First-principles data

With hybrid DFT (HSE06), we obtain for w-GaN with 8.33% P on the anion sublattice (unstrained Ga48P4N44 supercell) (remark: not checked against measurements) a longitudinal sound speed along c at open circuit of 8.00 km/s.

Calculations on the reaction 2 Ni(acac)2(g) + 7 AlH3(N(CH3)3)(g) → Ni2Al3(s) + 4 AlH2(acac)(g) + 7 N(CH3)3(g) + 13/2 H2(g) (acac: acetylacetonate) with ωB97M(2) with measured sublimation enthalpies and rev-vdW-DF2's formation energy of the solid (remark: the same calculation in ωB97M-V missed its lab check) yield a reaction enthalpy at 298 K of -6.92 eV.

With r²SCAN + T-matrix and Boltzmann transport, we obtain for C on N's site in wurtzite AlN in P63mc (charge +5, C relaxed off the site, like an interstitial beside a vacancy, no free-carrier scattering, averaged over directions) (remark: this method missed its lab check on dopants that give free carriers; the defect's scattering is probably a little low) a lattice thermal conductivity at 300 K (1e17 defects/cm³) of 343 W/(m K), a lattice thermal conductivity at 300 K (1e18 defects/cm³) of 326 W/(m K), a lattice thermal conductivity at 300 K (1e19 defects/cm³) of 237 W/(m K) and a lattice thermal conductivity at 300 K (1e20 defects/cm³) of 97.6 W/(m K).

Calculations on the Na_i-Zr_Si complex in quartz (SiO2) in P3_221, #154 (charge 0, spin 1/2, about C1 symmetry, nucleus: O with 1 Si at 1.59 Å, 1 Zr at 2.06 Å and 1 Na at 2.25 Å, 2.06 Å from the atom with the most spin) with DD-PBE0 on HSE06 geometries (remark: this charge is never the stable one) yield an isotropic ¹⁷O hyperfine coupling a of -1.02 MHz, an axial ¹⁷O hyperfine coupling b (A∥ = a + 2b) of -3.59 MHz, a quadrupole coupling eQVzz/h of ¹⁷O of -2.93 MHz and a net spin on the atom (in its Voronoi cell) of 0.053 electrons.

Calculations on the reaction In-O + H2S → In-SH + H-O of one molecule with one In-O bond in amorphous InGaZnO4 (at one 2.12 Å bond picked as typical, with the attacked In bonded to 5 O, and the leaving O to 4 In at angles of 90°, 99° and 117° to the bond) with PBE0-D3(BJ) on r²SCAN+rVV10 geometries (remark: the same calculation in r2SCAN+rVV10 missed its lab check on reaction energies; a learned potential made the glass; other bonds change too; the search is unsure in glasses with a metal; the attacked bond doesn't fully break) yield a reaction energy (from the free gas and the empty glass, negative if favourable) of 2.33 eV.

Calculations on wurtzite ZnO with Ca on 25% of the cation sites ((0001) film at -1% biaxial strain, one quasi-random Zn36Ca12O48 cell, lowest unconstrained path found for polarization reversal in 48 formula units) with r²SCAN+rVV10 yield a volume per cation site (at the transition state) of 26.04 Å³, a c/a ratio (at the transition state) of 1.618 and a computed band gap (at the transition state) of 1.86 eV.

With r²SCAN ΔSCF on r²SCAN+rVV10 geometries, we obtain for a Co atom (in C5H5Co; bonded to 5 C, and to 4 W of the surface) of the adsorbed product of the step Co(C5H5)(CO)* → Co(C5H5)* + CO* (earlier: CoCp(CO)2 dissociates at its bond to CO) on clean W(110) surface (adsorbate coverage of 0.88 per nm²) (remark: its lab check passed, but had no case like this; its calibration, in a metal, may not carry over; the product may have lower forms; less sure for a transition metal in a compound) a core-level Co 2p3/2 binding energy (from the Fermi level, calibrated to one measured line) of 778.72 eV.

Calculations on amorphous InGaZnO_x (In/Ga/Zn molar ratio 3/2/1) (pristine structure from quench run 7) with HSE06 ΔSCF on r²SCAN geometries (remark: such values missed their lab check; a learned potential made the glass) yield a change in the mean binding-energy difference O 1s less In 3d (relative to crystalline In2O3) of -0.02 eV, a change in the mean binding-energy difference O 1s less Ga 2p (relative to crystalline β-Ga2O3) of -0.35 eV and a change in the mean binding-energy difference O 1s less Zn 2p (relative to crystalline ZnO) of -0.21 eV.

With r²SCAN+rVV10, we obtain for a shorted thin-film capacitor of wurtzite-structured Al0.67Sc0.33N(0001) with Ti-terminated TiN(111) as top and bottom electrodes (8 cation planes thick, ordered alloy with zigzag chains of the rarer cation, rock-salt TiN strained to fit the film, abrupt single-domain model, with 1/3 H added for each outermost cation at its top interface, polarized away from the top interface, planes counted from the interface that the polarization points away from) (remark: not checked against measurements; the electrode is strained by up to 5.6%) an out-of-plane polar cation-anion offset in cation plane 1 of 0.62 Å, an out-of-plane polar cation-anion offset in cation plane 2 of 0.53 Å, an out-of-plane polar cation-anion offset in cation plane 3 of 0.53 Å, an out-of-plane polar cation-anion offset in cation plane 4 of 0.54 Å, an out-of-plane polar cation-anion offset in cation plane 5 of 0.54 Å and an out-of-plane polar cation-anion offset in cation plane 6 of 0.54 Å.

Calculations on MoCl4 adsorbed on the Si-terminated Mo3Si(110) surface pre-covered by 5.9 I nm⁻² (simulation cell of 1.35 nm² in the surface plane) with RPBE//rev-vdW-DF2 (remark: a rough estimate, and no saddle) yield an energy to press the molecule through the layer, relative to the gas of 1.24 eV.

With r²SCAN molecular dynamics, we obtain for the recoil ejection of AlF from the surface of aluminum (110) (clean starting surface, added fluorine coverage 2.2 nm⁻²) (one run with AlF recoiling as a unit at an initial 2.483 eV along the outward normal, bound to the surface by 7 Al–Al bonds, its Al starting 1.67 Å below the uppermost atom, 0.90 nm² supercell at 0 K) a force pulling the AlF back (at 16.58 fs) of 1.15 eV/Å, a force pulling the AlF back (at 35.56 fs) of 1.22 eV/Å, a force pulling the AlF back (at 58.45 fs) of 0.92 eV/Å, a force pulling the AlF back (at 84.6 fs) of 0.58 eV/Å, a force pulling the AlF back (at 120.56 fs) of 0.36 eV/Å and a force pulling the AlF back (at 166.33 fs) of 0.16 eV/Å.

Calculations on a Zn atom (bonded to 5 O; 3.70 Å from the defect) at an O vacancy (charge +2; the missing O was bonded to 1 Ga and 2 Zn; nearest metals Zn at 2.3 Å, Zn at 2.4 Å, Ga at 2.5 Å, Zn at 2.9 Å and Ga at 3.0 Å) in amorphous In-Ga-Zn oxide (In:Ga:Zn = 1:3:6) with LAK on r²SCAN geometries (remark: such values missed their lab check; a learned potential made the glass) yield a quadrupole coupling C_Q of ⁶⁷Zn of 14.5 MHz.

With PBE0-D3(BJ)//ωB97X-D3(BJ), we obtain for gaseous Mg(OH)(Me-amd) (name: (N,N'-dimethylacetamidinato)(hydroxo)magnesium) (remark: not checked against measurements) a vertical ionization energy of 7.69 eV and an adiabatic ionization energy of 7.46 eV.

Calculations on N2H4(ads) on CH3-precovered Ru(0001) with a CH3 areal density of 5.9 × 10^14 cm⁻² (simulation cell of 1.02 nm² in the surface plane) with rev-vdW-DF2 yield a net Bader charge on the adsorbate of 0.18 e, a work function change on adsorption of -0.55 eV and a highest harmonic wavenumber of the adsorbate of 3373 cm-1.

Calculations on the recoil ejection of CuBr from the surface of copper (111) (clean starting surface, added bromine coverage 13.7 nm⁻²) (whole-group outward normal kick of CuBr (shared ligands counted), surface bonds 3 Cu-Br + 1 Br-Cu, Cu depth 1.39 Å below the highest atom, 0.66 nm² cell at 0 K) with DFT (r2SCAN) yield a mean Bader charge of the Cu bonded to it (before the kick) of 0.60 e.

Calculations on one Mn adatom on strained Au(111) (εxx = εyy = +3%) with r²SCAN+rVV10 (remark: not checked against measurements) yield a hopping diffusion barrier in the easiest direction of 0.082 eV and a barrier for exchange with a surface atom of 0.307 eV.

With PBEsol on HSE06 geometries, we obtain for the Mg_Al-Hf_Al complex in α-Al2O3 in R-3c, #167 (charge -1, spin 1/2, about C3 symmetry, nucleus: Al with 6 O at 1.82 to 2.00 Å, 2.9 Å from the atom with the most spin, mean of 3 alike) a quadrupole coupling eQVzz/h of ²⁷Al of 3.81 MHz and a net spin on the atom (in its Voronoi cell) of 0.005 electrons.

Calculations on the aqueous species MoOF(OH)3(H2O)⁻ (distorted octahedron, spin multiplicity 2) with ωB97M-V/SMD//B3LYP-D4 with no outer waters yield an intrinsic atomic orbital charge on Mo of 1.82 e, an intrinsic atomic orbital charge on the F ligand of -0.65 e, a mean intrinsic atomic orbital charge per hydroxide ligand of -0.53 e, an intrinsic atomic orbital charge on the oxo ligand of -0.65 e, an intrinsic atomic orbital charge on the water ligand of 0.06 e and an intrinsic atomic orbital charge on the most positive H of 0.416 e.

With DFT (r2SCAN), we obtain for the Vac_O-Cl_O complex in cuprite Cu2O (lowest-energy structure taken separately for each charge) (remark: not checked against measurements) a lowest principal value of the elastic dipole (positive if it expands the crystal) (charge +1, Fermi level at the valence band top) of -1.7 eV, a middle principal value of the elastic dipole (positive if it expands the crystal) (charge +1, Fermi level at the valence band top) of -0.9 eV and a highest principal value of the elastic dipole (positive if it expands the crystal) (charge +1, Fermi level at the valence band top) of -0.5 eV.

Calculations on aqueous-phase rupture of the Si–O linkage by H2O in tin silicate modeled as the cluster SiF3-OSn(OH)3 (associative reaction in pure water with 3 more waters included explicitly) with ωB97M-V/C-PCM//B3LYP-D4 (remark: this method missed its lab check; includes the metal's uptake of water; the metal may hold too few waters; forms with a further bridge, which can be much lower, were left out) yield a Gibbs energy of the product complex relative to the separated reactants (25 °C) of -25.3 kJ/mol.

With hybrid DFT (HSE06), we obtain for interstitial H (charge 0; as H on metal; nearest metals Zn at 1.7 Å, In at 2.2 Å, In at 2.8 Å, In at 3.0 Å and Ga at 3.2 Å) in amorphous InGaZnO_x (In/Ga/Zn molar ratio 10/1/1) (remark: not checked against measurements; a learned potential made the glass; the structure isn't a minimum in HSE06) an energy relative to the mean of the two neighbouring charge states (positive if this form is never stable, counting only the hydride at -1) of 3.12 eV.

Calculations on a random distribution of interstitial boron in Ru-Al compound RuAl in Pm-3m, #221 (c = 6.1/100 per lattice site) with DFT (PBEsol) yield a root-mean-square displacement of the atoms from their lattice sites of 0.20 Å, a largest principal strain against the perfect crystal at equal volume (in any cell, uncertain by up to 2 points) of 1.5 %, a mean number of Al neighbors of an interstitial of 2 and a mean number of Ru neighbors of an interstitial of 4.

With HISS, we obtain for F on O's site in amorphous In2O3 (at an O site originally bonded to In at 2.07 Å, In at 2.08 Å, In at 2.14 Å) (remark: a learned potential made the glass; not checked against measurements; one site in one model) a Fermi level, counted upwards from the conduction band minimum, at which the ion takes two electrons and parts into a neutral O vacancy and a distant ion (charge +1) of 0.65 eV.

Calculations on AlN (wurtzite), Fe content 25% of cation sites (stress-free, Al36Fe12N48 SQS supercell, one configuration) with r²SCAN+rVV10 (remark: an electronic state is unsure) yield a volume per cation site of 21.44 Å³, a c/a ratio of 1.600, a mean internal parameter u of 0.3819 and a net spin moment of the cell (from a start with parallel spins) of 60 μB.

Calculations on O on As's site next to Sn on Ga's site in zinc-blende GaAs in F-43m (charge 0, atom: As with 3 Ga at 2.43 to 2.44 Å and 1 Sn at 2.67 Å, 2.7 Å from the defect) with PBEsol ΔSCF on r²SCAN geometries (remark: such values missed their lab check; one k-point can split like atoms by about 0.3 eV) yield a core-level As 3d binding-energy shift (relative to the perfect crystal) of -0.14 eV.

Calculations on an O atom (bonded to C and Ti, and to Rh of the surface; one of 3 alike) of intact adsorbed Ti(OMe)4 on clean Rh(111) surface (adsorbate coverage of 1.01 per nm²) with r²SCAN on r²SCAN+rVV10 geometries yield a Bader charge of O (ground state) of -1.12 e, a Bader charge of O (with the core hole, counting its charge) of -0.72 e, an adsorbate's gain of Bader electrons with the core hole (which overstates the charge transfer) of 0.59 and a range of the initial-state O 1s shifts over the like atoms (highest less lowest) of 0.24 eV.

Calculations on an O atom (bonded to 2 In and 1 Ga; 2.76 Å from the defect) at interstitial H (charge +1; as a hydroxyl; nearest metals In at 2.5 Å, Zn at 2.5 Å, In at 2.6 Å, In at 2.8 Å and In at 3.0 Å) in amorphous In-Ga-Zn oxide (In:Ga:Zn = 4:1:1) with HSE06 on r²SCAN geometries (remark: such values missed their lab check; a learned potential made the glass) yield a quadrupole coupling C_Q of ¹⁷O of 5.68 MHz.

Calculations on the Vac_Si-P_Si complex in 3C-SiC in F-43m, #216 (3C polytype, charge 0, spin 3/2, about Cs symmetry, nucleus: C with 1 P at 1.75 Å and 2 Si at 1.86 Å, 3.4 Å from the atom with the most spin) with r²SCAN on HSE06 geometries (remark: in a test radical the isotropic part was over 25% off the all-electron value) yield an isotropic ¹³C hyperfine coupling a of 50.8 MHz and an axial ¹³C hyperfine coupling b (A∥ = a + 2b) of 12.0 MHz.

With r²SCAN+rVV10, we obtain for the reaction AsH2C(CH3)3(g) + CH3* → AsHC(CH3)3* + CH4(g) (exchange with a surface group; the molecule's H atom bonds to the surface group's C atom, and the rest of the molecule stays on the surface) at a surface Al atom on otherwise uncovered (110) surface of AlSb (neighbouring Sb capped by H, 1.61 nm² simulation cell) (remark: not checked against measurements) an adsorption energy before reaction (negative if bound) of -1.25 eV, a reaction energy (from the separated reactants to the separated products) of -0.82 eV, a reaction energy (from the separated reactants to the adsorbed products, before desorption) of -1.04 eV and a desorption energy of the gaseous product of 0.22 eV.

Calculations on the breaking of the Ga-N bond in a cluster model of GaN, GaCl2(H2O)-NH2, on reaction with H3PO4 in the aqueous phase (with 3 extra explicit water molecules and 1 M etchant, route where the new group first attaches to the metal) with ωB97M-V/C-PCM//B3LYP-D4 (remark: this method missed its lab check; includes the metal's uptake of water; the metal may hold too few waters) yield a Gibbs energy of the reactant complex relative to the separated reactants (25 °C) of -0.7 kJ/mol, a Gibbs energy of the intermediate relative to the separated reactants (with the bond whole and a new group other than water on the metal, 25 °C) of -23.0 kJ/mol and a Gibbs energy of the second transition state relative to the separated reactants (Ga-N breaks, 25 °C) of 25.3 kJ/mol.

With r²SCAN+rVV10, we obtain for initially bare tetragonal SrTiO3(001), SrO-ended, after replacing 7.4 O per nm² by S (1.21 nm² cell) (remark: a rebuilt layer, which a real surface needn't reach) a highest occupied level of the slab's upper half (relative to vacuum) of -5.23 eV and a lowest unoccupied level of the slab's upper half (relative to vacuum) of -3.92 eV.

With optB88-vdW//rev-vdW-DF2, we obtain for the reaction MoO2(acac)2* + O* → MoO2(CH3C(O)CHC(CH2)O)(acac)* + OH* on Mo(321) (acac: acetylacetonate) (remark: this method puts whole depositions too far uphill) a reaction energy (each species adsorbed separately) of -0.51 eV.